compound  space group  theory  formation energy per atom [eV/atom]
Ba2CoKN  P4/mmm  GGA-PBEsol  0.08